Computed values

At the RPBE//r2SCAN+rVV10 level, the reaction 1/2 O2(g) → O(surface) on NiAl(110) surface carrying 4.3 adsorbed oxygen atoms per nm², with no adsorbates beforehand (0.92 nm² slab cell) (remark: r2SCAN+rVV10 missed its lab check) shows a mean differential reaction energy over the range from zero to this coverage of -2.97 eV and an average ΔE of reaction over the coverage range from 1.1 per nm² to the present coverage of -3.07 eV.
At the RPBE//r2SCAN+rVV10 level, the reaction S(g) → S(surface) on S-adsorbed Ni(100) (θ = 4.2 S/nm², initially adsorbate-free surface) (0.96 nm² slab cell) (remark: r2SCAN+rVV10 missed its lab check; its electronic state is in doubt) shows a mean differential reaction energy over the range from zero to this coverage of -5.31 eV.
According to RPBE//r2SCAN+rVV10, the reaction 1/2 H2(g) → H(surface) on H-adsorbed Cu(111) (θ = 18.2 H/nm², initially adsorbate-free surface) (0.66 nm² slab cell) (remark: r2SCAN+rVV10 missed its lab check) has a mean differential reaction energy over the range from zero to this coverage of 0.06 eV and an average ΔE of reaction over the coverage range from 13.7 per nm² to the present coverage of 0.34 eV.
At the rev-vdW-DF2//r2SCAN+rVV10 level, the reaction 1/2 O2(g) → O(surface) on O-adsorbed Al(110) (θ = 6.7 O/nm², initially adsorbate-free surface) (0.90 nm² slab cell) (remark: r2SCAN+rVV10 missed its lab check; a rebuilt layer, which a real surface needn't reach) shows a mean differential reaction energy over the range from zero to this coverage of -4.61 eV and an average ΔE of reaction over the coverage range from 4.4 per nm² to the present coverage of -4.89 eV.
At the HSE06//r2SCAN+rVV10 level, the reaction O(surface) + Cl2(g) → 2 Cl(surface) + 1/2 O2(g) on surface of amorphous HfO<sub>2</sub>, initially clean, on which O atoms at an areal density of 7.5 nm⁻² have each been replaced with 2 Cl (1.20 nm² slab cell) (remark: not checked against measurements; a rebuilt layer, which a real surface needn't reach; one patch of a glass that a learned potential made; the slab may be too thin) shows a mean differential reaction energy over the range from zero to this coverage of -0.19 eV.
According to RPBE//r2SCAN+rVV10, the reaction Cl(g) → Cl(surface) on TiN(100) surface carrying 16.8 adsorbed chlorine atoms per nm², with no adsorbates beforehand (0.71 nm² slab cell) (remark: not checked against measurements; a rebuilt layer, which a real surface needn't reach; the slab may be too thin) has a mean differential reaction energy over the range from zero to this coverage of -2.56 eV.
According to HSE06//r2SCAN+rVV10, the reaction OH(surface) + HCl(g) → Cl(surface) + H2O(g) on Si0.5Ge0.5(100), with OH on each dimer's Si and H on its Ge, on alternate sides of the row, after replacing 0.8 OH per nm² by Cl (1.23 nm² slab cell) (remark: r2SCAN+rVV10 missed its lab check on metals; one random arrangement of the alloy) has a mean differential reaction energy over the range from zero to this coverage of -0.23 eV.
At the r2SCAN+rVV10 level, the reaction O(surface) + 2 HCl(g) → 2 Cl(surface) + H2O(g) on Cl-substituted α-quartz SiO<sub>2</sub>(0001) (0.7 O nm⁻² removed from the clean siloxane surface, 2 Cl added per O removed) (1.44 nm² slab cell) (remark: not checked against measurements) shows a mean differential reaction energy over the range from zero to this coverage of 0.29 eV.
According to r2SCAN+rVV10, the reaction 1/2 Cl2(g) → Cl(surface) on Mo(110) + 0.5 ML O (2×1, 3-fold hollow) + 10.7 Cl(ads) per nm² (1.12 nm² slab cell) (remark: this method missed its lab check; a rebuilt layer, which a real surface needn't reach) has a mean differential reaction energy over the range from zero to this coverage of -1.75 eV and an average ΔE of reaction over the coverage range from 7.2 per nm² to the present coverage of -0.91 eV.
At the r2SCAN+rVV10 level, the reaction HBr(g) → HBr(surface, split or whole) on initially pristine wurtzite ZnO(10-10) with HBr adsorbed at 8.9 nm⁻² (1.34 nm² slab cell) (remark: not checked against measurements; a rebuilt layer, which a real surface needn't reach) shows a mean differential reaction energy over the range from zero to this coverage of -1.86 eV and an average ΔE of reaction over the coverage range from 6.0 per nm² to the present coverage of -1.21 eV.
At the r2SCAN+rVV10 level, the reaction HF(g) → HF(surface, split or whole) on hydroxylated anatase TiO<sub>2</sub>(001) (4.7 nm⁻² terminal OH) with 6.2 nm⁻² adsorbed HF (1.28 nm² slab cell) (remark: not checked against measurements; a rebuilt layer, which a real surface needn't reach) shows a mean differential reaction energy over the range from zero to this coverage of -1.32 eV and an average ΔE of reaction over the coverage range from 4.7 per nm² to the present coverage of -1.33 eV.
At the r2SCAN+rVV10 level, the reaction O(surface) + 2 HBr(g) → 2 Br(surface) + H2O(g) on surface of amorphous InGaZnO<sub>4</sub>, initially clean, on which O atoms at an areal density of 1.7 nm⁻² have each been replaced with 2 Br (1.16 nm² slab cell) (remark: not checked against measurements; one patch of a glass that a learned potential made) shows a mean differential reaction energy over the range from zero to this coverage of -3.20 eV and an average ΔE of reaction over the coverage range from 0.9 per nm² to the present coverage of -2.95 eV.